Calculated properties

Formula, Symmetry, System, Theory, Result, measured
L12 ScAl₃, -, 2.5 GPa, DFT-r2SCAN, lowest Γ-point phonon frequency excluding acoustic modes (imaginary reported as negative) 253.6 cm-1; electron-phonon coupling constant λ 0.190; conduction-electron mean free path at 300 K 24.57 nm, -
PbFCl-type LaSF, -, +1.5% biaxial strain parallel to (001), DFT-PBEsol, lowest Γ-point phonon frequency excluding acoustic modes (imaginary reported as negative) 89.14 cm-1; average κL at 300 K 3.956 W/(m·K); lattice thermal conductivity perpendicular to the c axis at 300 K 3.991 W/(m·K); lattice thermal conductivity parallel to c (300 K) 3.886 W/(m·K); Tr(κL)/3 at 300 K with zero isotopic mass variance 3.960 W/(m·K), -
NiRu, P4/mmm, -, PET-OMat-S (machine-learned potential), lowest Γ-point phonon frequency excluding acoustic modes (imaginary reported as negative) 180.5 cm-1, -
In₂AlP₂Sb, I4̄m2, -, DFT-PBEsol, lowest Γ-point phonon frequency excluding acoustic modes (imaginary reported as negative) 42.59 cm-1; average κL at 300 K 8.796 W/(m·K); lattice thermal conductivity perpendicular to the c axis at 300 K 11.02 W/(m·K); Tr(κL)/3 at 300 K with zero isotopic mass variance 8.818 W/(m·K), -
B₂NP, Cm, -, PBE+D3, lowest Γ-point phonon frequency excluding acoustic modes (imaginary reported as negative) 281.1 cm-1, -
TaRhRu₂, P4/mmm, -, DFT-PBEsol, "lowest Γ-point phonon frequency excluding acoustic modes (imaginary reported as negative) 131.5 cm-1; 300 K lattice-scattering resistivity in the basal plane 10.89 μΩ-cm; ρc (phonon-limited, 300 K) 10.86 μΩ-cm; electron-phonon coupling constant λ 0.528; conduction-electron mean free path at 300 K 7.148 nm", -
AgSn₃, I4/mmm, -, DFT-PBEsol, lowest Γ-point phonon frequency excluding acoustic modes (imaginary reported as negative) 44.06 cm-1, -
cubic BAs, F4̄3m, +3% biaxial strain parallel to (001), DFT-PBEsol, lowest Γ-point phonon frequency excluding acoustic modes (imaginary reported as negative) 658.5 cm-1; average κL at 300 K 1029 W/(m·K); lattice thermal conductivity perpendicular to the c axis at 300 K 1046 W/(m·K); lattice thermal conductivity parallel to c (300 K) 993.8 W/(m·K); Tr(κL)/3 at 300 K with zero isotopic mass variance 1165 W/(m·K), "unstrained BAs (cubic, F-43m): thermal conductivity = 1300 W/(m K); unstrained BAs (zincblende, F-43m): thermal conductivity = 1260 W/(m K) (single crystal, 298 K, isotopically pure 10B, highest of many spots, time-domain thermoreflectance), thermal conductivity = 1300 W/(m K) (single crystal, 298 K)"